Calculated properties

We ran DD-PBE0 on HSE06 geometries on the Cl_O-N_O associate in sapphire (Al2O3) (charge +1, spin 1/2, about C1 symmetry, nucleus: Al with 5 O at 1.85 to 2.00 Å and 1 N at 1.91 Å, 1.91 Å from the atom with the most spin) and found that its ²⁷Al nuclear quadrupole coupling constant (NQCC) is -5.53 MHz and its spin density integrated over the atom's Voronoi cell is 0.003 electrons.
We ran DD-PBE0 on HSE06 geometries on Sr on Al's site in wurtzite AlN [P63mc] (charge +1, spin 1, about Cs symmetry, nucleus: Al with 4 N at 1.85 to 1.94 Å, 1.94 Å from the atom with the most spin, mean of 2 alike) and found that its ²⁷Al nuclear quadrupole coupling constant (NQCC) is 9.39 MHz and its spin density integrated over the atom's Voronoi cell is -0.001 electrons.